Computed values

formula, symmetry, system, functional, remark, result
single Pt impurity in carbon-doped silicon oxide (SiCOH) with 25% CH2 bridging, -, Fermi energy at midgap, r2SCAN+rVV10 on r2SCAN geometries, not checked against measurements; the glass is a bond-switching model, most stable charge state 0.00 e
gaseous Si(OMe)3(dmp), -, name: (3-dimethylaminopropyl)trimethoxysilane, G0W0@ωB97X-D3(BJ)//ωB97X-D3(BJ), not checked against measurements, "binding energy of occupied level 24 (counted from the highest, with levels of like energy grouped) 20.2 eV; binding energy of occupied level 25 (counted from the highest, with levels of like energy grouped) 22.1 eV; binding energy of occupied level 26 (counted from the highest, with levels of like energy grouped) 22.6 eV; binding energy of occupied level 27 (counted from the highest, with levels of like energy grouped) 24.5 eV; binding energy of occupied level 28 (counted from the highest, with levels of like energy grouped) 28.3 eV; binding energy of occupied level 29 (counted from the highest, with levels of like energy grouped) 30.5 eV"
dissociation of adsorbed N2H4 into 2 adsorbed NH2 on Mo(110) at an I precoverage of 6.2 nm⁻², -, surface cell area 1.12 nm², harmonic transition-state theory on RPBE//rev-vdW-DF2, "any barrier to entering the layer is left out; only an estimate, as no saddle converged", "log10 of the reaction probability per collision from the gas (300 °C, if the layer doesn't block it) -10.5"
CH3N(C)CHCH(O)N(CH2)CH3* → CH3N(C)CHCH(O)N(CH)CH3* + H* on Co(0001), -, -, rev-vdW-DF2, this method missed its lab check, activation barrier from the adsorbed reactant 0.71 eV
regular La-O bond near the a-La2O3/a-HfO2 interface, -, "0.9 Å into the amorphous HfO2 from interface 1, total charge 0, reaction: La-O + H2 → La-H + H-O", HISS, one path at one site in one model; the H2 is bound to the site; not checked against measurements, forward barrier 0.47 eV; reverse barrier 0.42 eV; reaction energy (final less initial state) 0.05 eV
a-In–Ga–Zn–O with cation ratio In:Ga:Zn = 1:4:1, -, "O atom (bonded to 2 Ga and 1 Zn; 3.06 Å from the defect) at an O vacancy holding one H (charge -1; as H on metal; the missing O was bonded to 3 Ga; nearest metals Ga at 1.6 Å, Ga at 1.7 Å, Ga at 2.1 Å, Ga at 3.4 Å and Ga at 3.5 Å)", DFT (r2SCAN), "not checked against measurements; a learned potential made the glass; metals trap two of the electrons, and in HSE06 such forms are almost never as stable as charge +1; without the cell's charged background, about 0.2 eV higher per unit of positive charge; with the core hole its sign may differ", initial-state O 1s binding-energy shift (relative to its element's mean in the defect-free film) -0.01 eV; initial-state O 1s binding-energy shift (relative to the same atom without the defect) -0.05 eV
amorphous In-Ga-O with In:Ga = 2:1, -, "O atom (bonded to 1 In and 2 Ga; 3.25 Å from the defect) at interstitial H (charge +1; as a hydroxyl; nearest metals Ga at 2.4 Å, In at 2.6 Å, Ga at 2.7 Å, In at 2.7 Å and Ga at 2.8 Å)", DFT (r2SCAN), "not checked against measurements; a learned potential made the glass; without the cell's charged background, about 0.2 eV higher per unit of positive charge; with the core hole its sign may differ", initial-state O 1s binding-energy shift (relative to its element's mean in the defect-free film) 0.05 eV; initial-state O 1s binding-energy shift (relative to the same atom without the defect) 0.29 eV
a single Co adatom on Cu(100) with W in a quarter of its top layer, -, -, RPBE, "the same calculation in r2SCAN+rVV10 missed its lab check on metal adatoms; the adatom is metastable, as it's lower once it enters or rearranges the surface; the adatom is partly embedded, or the surface buckles under it; the added element's arrangement is assumed", adsorption energy from the free atom (negative if bound) -4.370 eV
wet-etch cleavage of the Si–P bond of Si(OH)3–PH2 (Si:P cluster model) by OH⁻(aq), -, "1 M etchant, 3 more waters treated explicitly, associative channel", ωB97M-V/C-PCM//B3LYP-D4, this method missed its lab check; the change with temperature is unreliable, "log10 of the Eyring rate per bond in s⁻¹ (80 °C, 1 mol/L of etchant) 4.8"
(V_N + O) near the interface of polar-oriented GaN with overlying Si3N4, -, "Ga-face (0001) GaN/a-Si3N4 interface 1, 1.5 Å into the Si3N4", hybrid DFT (HSE06), one site in one model, "net spin moment (charge state 0) 1 μB; length of the O atom's shortest bond, to Si (charge state 0) 1.581 Å; intrinsic atomic orbital (IAO) charge of the O atom (charge state 0) -0.87 e; largest Hirshfeld spin of one atom, on Ga (charge state 0) 0.46 μB"
bixbyite In2O3, Ia-3, "Hf on In's site next to a vacancy of O, on the In site with 6 O neighbours at a mean 2.19 Å, net spin 1 μB at charge +2 and 0 μB at charge +1", hybrid DFT (HSE06), the pair isn't bound at some charges; the host also self-traps holes; such energies were too low in their lab check, vertical emission energy if radiative (hole capture at charge +1) 1.59 eV
interstitial H in amorphous In-Mg oxide (In:Mg = 5:1), -, "charge -1, with H bonded to In at 1.80 Å, Mg at 2.04 Å, In at 2.38 Å, and 2.32 Å from the nearest O", DFT (r2SCAN), a learned potential made the glass; this method's wavenumbers just missed their lab check, highest harmonic wavenumber of H 1605 cm-1; Bader charge of H -0.48 e
CoH(PF3)4 on Co/Si-terminated CoSi(100) with 6.4 preadsorbed Cl atoms/nm², -, surface cell area 1.56 nm², rev-vdW-DF2, -, net Bader charge on the adsorbate -0.06 e; work function change on adsorption 0.04 eV; highest harmonic wavenumber of the adsorbate 1968 cm-1
α-cristobalite SiO2(101) with 4.9 single Si-OH groups per nm², -, "reaction O-TaCl4* + AlHMe2 → O-TaHCl3* + AlMe2Cl (ligand swap with a co-reactant; following O-H* + TaCl5 → O-TaCl4* + HCl; the grafted Ta is bonded to one O and one OH of the surface), 1.63 nm² surface cell", transition-state theory on RPBE//r2SCAN+rVV10, not checked against measurements; the saddle may be that of another motion, "log10 of the rate of crossing the barrier in s⁻¹ (from the gas at 1 Torr, per free site, 400 °C) 1.2"
carbon-doped oxide (SiCOH) with one CH3 for every three Si (amorphous Si30C10O55H30 model), -, "reaction Si-CH3 + CH3OH → Si-OCH3 + CH4 of one molecule with one Si-CH3 bond, d(Si–C) = 1.83 Å for a single typical bond, Si–O = 1.61, 1.62, 1.64 Å and Si–C = 1.83 Å at the attacked Si, leaving C bound to 3 H and 1 Si at 110°, 111°, 112° to the bond", r2SCAN on r2SCAN+rVV10 geometries, "barely checked against measurements; the glass is a bond-switching model; probably about 0.2 eV too low, to judge by coupled cluster on molecules", transition-state energy (relative to the free gas and the empty glass) 1.83 eV; activation barrier (from the molecule's lowest state beside the bond) 1.71 eV
surface reaction CH3C(CH2)(CH3)N* → CH3C(CH2)CH3* + N* over Si-terminated Mo3Si(110) with a preadsorbed N density of 14.8 per nm², -, surface cell area 1.35 nm², rev-vdW-DF2, not checked against measurements; the surface itself rearranges; the layer rearranges into a lower form than its reference; the layer has a lower arrangement that the search missed; may include a further rebuilding of the surface, reaction energy (each species adsorbed separately) 1.62 eV
N(CH3)3 adsorbed on Al/Ru-terminated RuAl(110), -, surface cell area 1.01 nm², rev-vdW-DF2, not checked against measurements; at best metastable in rev-vdW-DF2, mean adsorption energy per adsorbate (negative if bound) (3.0 per nm²) -0.76 eV; mean adsorption energy per adsorbate (negative if bound) (3.9 per nm²) -0.50 eV
"wurtzite GaN alloyed with Sr and Sn at 16.7% and 16.7% of the cation sites, respectively", -, "σ = 0, single SQS configuration, Ga32Sr8Sn8N48", DFT-LDA, "not checked against measurements; the gap is narrow, which makes responses unsure; linear only in small strains; functionals disagree widely", electromechanical coupling kt² 1.4 %
Ge (Fd-3m) with O on 3.12% of the Ge sites (1.4×10²¹ cm⁻³), -, "periodic array of neutral dopants, at the undoped r2SCAN lattice, site symmetry mm2, no spin-orbit coupling, conduction band edge taken at L", LAK on r2SCAN geometries, "not checked against measurements; the host is distorted throughout the cell; another form is close in energy, and other methods may prefer it; its carriers are neither clearly free nor bound; the valence band edge is ill-defined", shift on doping of the fourth-lowest level into which the valence band edge splits 0.766 eV; spectral weight of the fourth-lowest level into which the valence band edge splits 23 %
gas-phase dissociative electron attachment e⁻ + La(NH2)(OiPr)2 → La(NH2)(OiPr) + OiPr⁻, -, -, B2GP-PLYP-D3(BJ)//ωB97X-D3(BJ), not checked against measurements, thermochemical threshold energy at 0 K 3.00 eV
reaction Ru(cod)(CO)3* → Ru(cod)(CO)2* + CO* on Ru(0001) precovered with 7.5 CO per nm², -, "1.59 nm² cell, cod: 1,5-cyclooctadiene", rev-vdW-DF2, this method missed its lab check on clean surfaces' barriers; a ligand is bound by another atom than usual, activation barrier from the adsorbed reactant 0.15 eV
Ag atom inserted into amorphous Si4O5N2, -, Fermi energy at midgap, DD-PBE0 on r2SCAN geometries, not checked against measurements; a learned potential made the glass, most stable charge state 1 e
otherwise hydrogen-covered InN(0001) surface, -, "reaction AlCl3(g) + NH2* → NH(AlCl2)* + HCl(g) (exchange with a surface group; the two bonds swap partners) at a surface In atom, 0.75 ML H coverage, H on an adjacent In, 1.30 nm² surface cell", HSE06-D3(BJ)//r2SCAN+rVV10, not checked against measurements; other bonds change too; the surface rearranged as it relaxed, "reaction energy (from the separated reactants to the separated products) -0.44 eV; reaction energy (from the separated reactants to the adsorbed products, before desorption) -0.71 eV; desorption energy of the gaseous product 0.26 eV"
homogeneous gas reaction in which HfHCl3 and BH3 swap ligands to yield HfH2Cl2 and BH2Cl, -, -, ωB97X-D3(BJ), -, Hf-Cl distance (reacting bond in the first reactant) 2.32 Å; Hf-Cl Mayer bond order (reacting bond in the first reactant) 1.16; Hirshfeld charge on the Hf in the first reactant 0.66 e; B-H distance (reacting bond in the second reactant) 1.20 Å; B-H Mayer bond order (reacting bond in the second reactant) 0.98; Hirshfeld charge on the B in the second reactant 0.18 e
NaCl-type AlN with 4.17% B and 4.17% Y substitution on the cation sublattice, -, "σ = 0, single SQS configuration, Al44B2Y2N48", HSE06 on r2SCAN+rVV10 geometries, this method missed its lab check, calculated band gap (counting any defect levels) 4.62 eV
the reaction Si3H8* → SiH3SiH2* + SiH3* on Si-terminated C54-TiSi2(111) precovered with 4.4 CH3CH(CH3)O per nm², -, 1.36 nm² cell, rev-vdW-DF2, "this method missed its lab check on clean surfaces' barriers; the surface itself rearranges; the layer rearranges into a lower form than its reference; an adsorbed state may be short-lived; it may split as it lands; the layer has a lower arrangement that the search missed; the saddle has no imaginary mode on a rigid slab; counts from the reactant's rearranged layer; the top may be too high, as its layer is in a higher form than the reactant's; the search may have missed a lower arrangement of the layer", activation barrier from the adsorbed reactant 2.45 eV
amorphous Si3N4 terminated with 4.3 F and 4.3 NH per nm², -, "surface Si atom (bonded to 4 N, and to N of the adsorbate; 1.5 Å below the adsorbate-free surface's top heavy atom) beside intact adsorbed pyridine, adsorbed at an areal density of 0.86/nm²", HSE06 ΔSCF on r2SCAN+rVV10 geometries, "its lab check passed, but had no case like this; one small patch, and a learned potential made the glass; the surface is metastable, as it has a lower form", "core-level Si 2p3/2 binding energy (from the vacuum level of the adsorbate-free surface, calibrated to one measured line) 107.22 eV; core-level Si 2p3/2 binding-energy shift (relative to the substrate's own line) 0.13 eV"
Si on Hf's site near the interface of monoclinic HfO2(001) on amorphous SiO2, -, "site 5.8 Å inside monoclinic HfO2, counted from interface 1, coordinated to 7 O", HISS, one site in one model; a metastable level in HSE06; its depth differs with its charge; the same calculation in HSE06 missed its lab check, transition level above valence band of monoclinic HfO2 (+1/0) 1.33 eV
one Sc atom on a free-standing 1H-MoTe2 monolayer with a top-bottom Te vacancy pair at the closest possible separation, -, -, HSE06+rVV10 on r2SCAN+rVV10 geometries, "the same calculation in r2SCAN+rVV10 missed its lab check; at its deepest site the atom has taken the place of one Mo, which it pushed off", "binding energy (at its deepest site, against the free atom, positive if bound) 5.44 eV; energy relative to an adatom on the pristine sheet (at its deepest site) -3.86 eV"
zircon-type ZrSiO4, -, "vacancy-F pair (V_O–F_O), charge -2, spin 1/2, about Cs symmetry, nucleus: O with 1 Si at 1.73 Å and 2 Zr at 2.10 to 2.23 Å, 3.89 Å from the atom with the most spin, mean of 2 alike", PBEsol on HSE06 geometries, -, isotropic ¹⁷O hyperfine coupling a -20.9 MHz; axial ¹⁷O hyperfine coupling b (A∥ = a + 2b) -0.93 MHz; quadrupole coupling eQVzz/h of ¹⁷O -2.62 MHz; net spin on the atom (in its Voronoi cell) 0.011 electrons
cubic TiSrO3, No. 221, Ge substituting for Ti, hybrid DFT (HSE06), a further charge may be stable, only stable charge 0.00 e
a-In–Ga–Zn–O with cation ratio In:Ga:Zn = 2:3:1, -, "O vacancy holding one H (charge 0; as H on metal; the missing O was bonded to 2 In, 1 Ga and 1 Zn; nearest metals In at 2.0 Å, Zn at 2.2 Å, Ga at 2.4 Å, In at 2.9 Å and Ga at 3.5 Å)", DFT (r2SCAN), not checked against measurements; a learned potential made the glass; it may ionize in a larger cell; this form is never the stable one in HSE06, "standard deviation of the whole ESR pattern from In, Ga and H hyperfine splittings 97.9 mT; standard deviation of the whole ESR pattern from In, Ga and H hyperfine splittings (without the nucleus that adds most) 63.2 mT; participation ratio of the spin (as a share of a cell of about 170 atoms) 0.040"